Hf2TiN3 (space group R32) by PBE (remark: doubtful: it includes the strain energy of another functional's geometry) => enthalpy of mixing ΔH_mix from the P-6m2 end members TiN and HfN 9.124 meV per atom